Simulation summary

With r²SCAN+rVV10, we obtain for HCOOH adsorbed on hydroxylated anatase TiO2(001) with 4.7 × 10¹⁴ terminal OH per cm² (molecular adsorbate, areal density 0.78 nm⁻²) (remark: the real surface's reconstruction is left out) a shortest hydrogen bond (O-H···O, from the adsorbate's H to the acceptor) of 1.55 Å, a largest change in C-O bond length on adsorption of -0.050 Å, a largest change in O-H bond length on adsorption of 0.050 Å and a largest change in C-H bond length on adsorption of -0.002 Å. With PBEsol on HSE06 geometries, we obtain for the (C(O)–v(O)) defect complex in HfZrO4 in Pc (polar orthorhombic phase, Hf and Zr in alternate (001) planes, charge -1, spin 1/2, on the O site with 1 Hf and 2 Zr at a mean 2.11 Å and the O site with 2 Hf and 2 Zr at a mean 2.19 Å, about C1 symmetry) (remark: this charge is never the stable one) a net spin on all the C atoms of 0.06 electrons, a net spin on all the Hf atoms of 0.19 electrons, a net spin on all the O atoms of 0.29 electrons and a net spin on all the Zr atoms of 0.46 electrons. Calculations on the reaction O-H* + MoO2Cl2 → O-MoO2Cl* + HCl at a full inhibitor layer of methanesulfonic acid (bound by MeSO3H + OH* → CH3SO3* + H2O; 3.6 per nm²) on amorphous Al2O3 with 7.2 OH/nm² (in-plane cell area 1.11 nm²) with r²SCAN+rVV10 (remark: not checked against measurements; one patch of a glass that a learned potential made; the slab has a lower form) yield a transition-state energy (relative to the separated reactants) of 1.01 eV, an activation barrier (from the adsorbed state) of 1.95 eV, a reaction energy (from the separated reactants to the adsorbed products) of 0.16 eV and a reaction energy (from the separated reactants to the separated products) of 0.39 eV. Calculations on a surface Al atom (bonded to 6 Ru and 2 Al, and to W of the adsorbate; 0.3 Å below the adsorbate-free surface's top heavy atom) beside intact adsorbed WCl5 on bare RuAl(110) surface (surface coverage 1.00 nm⁻²) with PBEsol ΔSCF on r²SCAN+rVV10 geometries (remark: its lab check passed, but had no case like this; its calibration, in a metal, may not carry over; at best metastable, as a reacted form is lower) yield a core-level Al 2p3/2 binding energy (from the Fermi level, calibrated to one measured line) of 71.38 eV. With rev-vdW-DF2, we obtain for Co(0001) slab with a SiCl adsorbate layer (slab cell with a surface area of 0.85 nm²) (remark: not checked against measurements; the program warned about an electronic state) a mean formation energy per adsorbate (8.2 per nm², against SiH4(g), HCl(g) and H2(g)) of -2.08 eV. Calculations on the gas-phase dissociative ionization e⁻ + GeH3 → GeH2 + H⁺ + 2 e⁻ with CCSD(T)//ωB97X-D3(BJ) (remark: not checked against measurements) yield a thermochemical threshold energy at 0 K of 16.04 eV. With CCSD(T)//ωB97X-D3(BJ), we obtain for the gas-phase ion-pair formation e⁻ + GaMe2(vinyl) → GaMe(vinyl)⁺ + CH3⁻ + e⁻ (remark: not checked against measurements) a thermochemical threshold energy at 0 K of 9.27 eV. With r²SCAN+rVV10, we obtain for a shorted Hf0.5Zr0.5O2-based FeCAP (Pca21 phase, (111) orientation) with Pt(111) electrodes (6-cation-layer film, cation-ordered, fcc Pt electrodes strained to the film's lattice, monodomain, sharp interfaces, polarization referenced to the cubic fluorite phase) (remark: not checked against measurements) a lower principal strain of the electrode to fit the film (positive if tensile) of -3.1 % and a higher principal strain of the electrode to fit the film (positive if tensile) of -0.5 %. Calculations on interstitial hydrogen in amorphous InGaZnO4 quenched at 3 K/ps (site-averaged) with DD-PBE0 (remark: a learned potential made the glass; not checked against measurements; only 11 of 32 sites gave a value; in r2SCAN it would probably ionise first at some sites; a larger cell would probably lower r2SCAN's barrier at most sites) yield a lowest single-hop barrier (charge -1, from H on metal to a hydroxyl) of 1.20 eV. With PBEsol on rescaled r²SCAN geometries, we obtain for an extra O atom in amorphous Ti35Al15N50 (in one cell, at the highest saddle of the easiest endless path, with nearby atoms Ti 1.80, Ti 1.94, N 2.41 Å away, without zero-point energy) (remark: not checked against measurements; for H in metallic glasses such barriers are mostly above the measured ones; a learned potential made the glass) an activation energy of permeation (per atom, from triplet O2 gas) of -1.43 eV. Calculations on the process e⁻ + InF3(CO) → InF3⁻ + CO (DEA, gas phase) with B2GP-PLYP-D3(BJ)//ωB97X-D3(BJ) (remark: not checked against measurements) yield a thermochemical threshold energy at 0 K of -1.98 eV. With PBEsol on r²SCAN+rVV10 geometries, we obtain for a shorted capacitor of tetragonal (P4mm) KNbO3 (001) between Pt(001) electrodes (17 cation planes thick, ending in KO, fcc Pt strained to fit the film, abrupt single-domain model) (remark: the same calculation in r2SCAN+rVV10 missed its lab check; a band edge may be pinned at the Fermi level; includes any change in the interface's bonding) a change in the electron barrier on polarization switching (pointing away from the electrode minus toward it) of 0.76 eV. With r²SCAN+rVV10, we obtain for one CH4 molecule in amorphous carbon-doped silicon oxide (SiCOH) with a methyl/Si molar ratio of unity (represented by Si22C22O33H66) (most favorable site in one cell, center to nearest glass atom 2.64 Å before insertion, shortest contact after insertion 2.31 Å for H–H) (remark: not checked against measurements; the glass is a bond-switching model) a solution energy (from the free gas, negative if bound) of -0.28 eV and a zero-point correction to the solution energy of 0.06 eV. With LAK, we obtain for C49 TiSi2 in Cmcm (r2SCAN structure, axes a < c < b) a mean Fermi velocity of 5.25 ×10⁵ m/s. Calculations on the aqueous equilibrium [In(H2O)6]³⁺ + H2NSO3⁻ ⇌ [In(H2NSO3)(H2O)5]²⁺ + H2O (ligand, in any protonation state: sulfamate) with DLPNO-CCSD(T)/CBS//B3LYP-D4 plus ωB97M-V/SMD solvation with no outer waters (remark: the same calculation in ωB97M-V/SMD missed its lab check; the method's mean absolute error on like measurements is 9.5 log units) yield a log10 of the binding constant at 25 °C of 4.0. Calculations on an O atom (bonded to 2 In and 2 Zn at 2.03 to 2.18 Å) in amorphous 5:1:6 indium-gallium-zinc oxide (pristine structure from quench run 3) with r²SCAN with semicore states (remark: such values missed their lab check; a learned potential made the glass) yield a quadrupole coupling C_Q of ¹⁷O of 3.10 MHz. Calculations on the gas-phase dissociation Bi(SH)3⁻ → Bi(SH)2 + SH⁻ with ωB97M-V//ωB97X-D3(BJ) (remark: not checked against measurements) yield a dissociation energy at 0 K of 1.52 eV. With r²SCAN+rVV10, we obtain for a surface O atom (bonded to Si, and to Si of the adsorbate; accepting an H bond from O; 0.4 Å below the adsorbate-free surface's top heavy atom) beside the adsorbed product of the step O-H* + SiPh(OMe)3 → O-SiPh(OMe)2* + MeOH on amorphous SiO2 with 4.1 OH per nm² (coverage 0.69 per nm²) (remark: one small patch, and a learned potential made the glass; the surface is metastable, as it has a lower form; the product may have lower forms) a bond length O-Si of 1.63 Å, a bond length O-Si (to the adsorbate) of 1.65 Å and a hydrogen-bond length from H to its acceptor (accepted from O) of 2.00 Å. With r²SCAN, we obtain for Pb-doped tetragonal (P42/nmc) Hf0.5Zr0.5O2 with Pb on 9.38% of cation sites and compensating vacancies on 4.69% of O sites (fully relaxed, single Zr15Hf14Pb3O61 SQS) (remark: not checked against measurements; the tetragonal cell is distorted, and is tetragonal only on average) a shortest edge of the pseudocubic cell of 5.116 Å, a middle edge of the pseudocubic cell of 5.159 Å and a longest edge of the pseudocubic cell of 5.227 Å. With optB88-vdW//rev-vdW-DF2, we obtain for the reaction Al(CH3CH(CH2)CH3)2(Cp)* → Al(CH3CH(CH2)CH3)2* + (Cp)* on Al-terminated Al3Ti(110) (remark: the same calculation in rev-vdW-DF2 missed its lab check) an activation barrier from the adsorbed reactant of 0.21 eV and an energy of the transition state relative to the gas-phase reactant of -0.79 eV. Calculations on the gas-phase ion-pair formation e⁻ + AlH2(hmds) → AlH2⁺ + hmds⁻ + e⁻ (hmds: bis(trimethylsilyl)amido) with r²SCAN-D4//ωB97X-D3(BJ) (remark: not checked against measurements) yield a thermochemical threshold energy at 0 K of 9.32 eV. With transition-state theory on optB88-vdW//r²SCAN+rVV10, we obtain for the reaction Ru(EtCp)2 → C14H17Ru* + H* (by C-H scission, on the surface's metal atoms; Ru(EtCp)2 = bis(ethylcyclopentadienyl)ruthenium) at a full inhibitor layer of trimethoxy(propyl)silane (bound by Si(nPr)(OMe)3 → SiC5H13O2* + CH3O*; 1.7 per nm²) on bare TiN(100) surface (1.78 nm² supercell, gas pressure 10 Pa) (remark: not checked against measurements; from a constrained structure, not a true saddle; other bonds change too; with estimated vibrations) a log10 of the reverse rate constant in s⁻¹ (250 °C) of 12.6 and a log10 of the reaction probability per collision (250 °C) of -18.2. With r²SCAN, we obtain for the point defect Au(i) in hexagonal La2O3 in P-3m1 a distance from the Au atom to its nearest neighbour, O (charge +3) of 2.03 Å, a distance from the Au atom to its nearest neighbour, O (charge +1) of 2.01 Å and a distance from the Au atom to its nearest neighbour, O (charge -1) of 2.70 Å. Calculations on an O atom (neighbours In at 2.16 Å (which has 6 O), In at 2.16 Å (6 O), In at 2.22 Å (5 O), In at 2.32 Å (4 O); 3.7 Å from the defect) at an O vacancy (charge 0; the missing O was bonded to 4 In; nearest metals In at 1.7 Å, In at 2.1 Å, In at 2.5 Å, In at 2.6 Å and Ga at 3.8 Å) in amorphous indium gallium oxide with an atomic In:Ga ratio of 1:1 (spectral broadening 1 eV, measured ZnO peak used as the energy calibration standard) with r²SCAN with a full core hole (remark: such values missed their lab check; a learned potential made the glass; includes a lasting rearrangement of the glass) yield an onset of the O K-edge absorption (where the cross-section reaches 0.25 Mb) of 531.46 eV, a centroid of the O K-edge absorption (over 528 to 548 eV) of 538.37 eV, a peak energy of the O K-edge absorption (1st of 3 peaks) of 533.3 eV, a peak energy of the O K-edge absorption (2nd of 3 peaks) of 536.0 eV and a peak energy of the O K-edge absorption (3rd of 3 peaks) of 540.9 eV. With ωB97M-V with measured sublimation enthalpies, we obtain for the reaction Ru(acac)2(CO)2(g) + 2 BH3(g) → Ru(s) + 2 BH2OC(CH3)(CHC(CH3)(O))(g) + 1/2 C2H4(g) + CO2(g) (acac: acetylacetonate) (remark: this method missed its lab check) a reaction enthalpy at 298 K of -4.35 eV. Calculations on regular Al-O bond near the a-HfO2/a-Al2O3 interface (0.3 Å into the amorphous Al2O3 from interface 2, total charge 0, reaction: Al-O + H2O → Al-OH + H-O) with r²SCAN+rVV10 (remark: one path at one site in one model; not checked against measurements) yield an energy of the initial state relative to the neutral site alone and H2O in the gas of -0.28 eV, an energy of the transition state relative to the neutral site alone and H2O in the gas of 0.63 eV and an energy of the final state relative to the neutral site alone and H2O in the gas of 0.55 eV. Calculations on surface-bound CHCHC on silicon-terminated TaSi2(10-12) with rev-vdW-DF2 (remark: the surface itself rearranges) yield a shortest bond from adsorbate C to surface Si of 1.87 Å, a shortest bond from adsorbate C to surface Ta of 2.20 Å, a C-C bond length within the adsorbate of 1.42 Å and a C-H bond length within the adsorbate of 1.10 Å. Calculations on an isolated pair of neutral Al and Rh atoms (lowest electronic state found, relative to the separate atoms) with scalar-relativistic LDA (remark: not checked against measurements) yield an interaction energy (1.8 Å apart) of -3.298 eV and an interaction energy (2 Å apart) of -4.460 eV. Calculations on the cyclo[CH(SiI3)CHCHCHCH](a) → cyclo[CH(SiI2)CHCHCHCH](a) + I(a) step on a NbSi2(10-12) slab with Si termination with harmonic transition-state theory on r²SCAN+rVV10//rev-vdW-DF2 (remark: the same calculation in rev-vdW-DF2 missed its lab check on barriers; a bond is so stretched that an adsorbate may be little more than its pieces; the surface itself rearranges; the barrier may be too low, as DFT didn't follow the whole path) yield a log10 of the backward rate constant in s⁻¹ (300 °C, per site at unit coverages) of -8.8. Calculations on an In atom (with a share of the trapped electrons; neighbours O at 2.13, 2.13 and 2.26 Å; nearest metal Zn at 2.71 Å; 2.75 Å from the defect) at interstitial H (charge -1; as a hydroxyl; nearest metals In at 2.5 Å, In at 2.6 Å, In at 2.8 Å, Zn at 2.8 Å and Ga at 3.0 Å) in amorphous In-Ga-Zn oxide (In:Ga:Zn = 1:1:2) with r²SCAN (remark: a learned potential made the glass; metals trap two of the electrons, and in HSE06 such forms are almost never as stable as charge +1; includes a lasting rearrangement of the glass) yield a gain of s electrons in the atom's sphere (relative to the same atom without the defect) of 0.21. With PBEsol + Boltzmann transport with a constant relaxation time, we obtain for ZrPtAl in P-62c (after r2SCAN structural relaxation) (remark: the same calculation in r2SCAN missed its lab check on Hall coefficients for a constant mean free path; so anisotropic that a polycrystal's value can lie far from the mean) an ordinary weak-field Hall coefficient at 295 K (negative if electron-like) (field along a) of 0.055 ×10⁻¹⁰ m³/C, an ordinary weak-field Hall coefficient at 295 K (negative if electron-like) (field along c) of 11.5 ×10⁻¹⁰ m³/C and an ordinary weak-field Hall coefficient at 295 K (negative if electron-like) (averaged over directions) of 3.88 ×10⁻¹⁰ m³/C. With transition-state theory on PBE0-D3(BJ), we obtain for the gas-phase reaction B(OiPr)3 + H2O → B(OH)(OiPr)2 + iPrOH (remark: not checked against measurements; the barrier from the reactants' complex may be much higher) a log10 of the rate per molecule in s⁻¹ under 100 Pa of the co-reactant (200 °C) of -7.3, a log10 of the rate per molecule in s⁻¹ under 100 Pa of the co-reactant (300 °C) of -5.7 and a log10 of the rate per molecule in s⁻¹ under 100 Pa of the co-reactant (400 °C) of -4.5.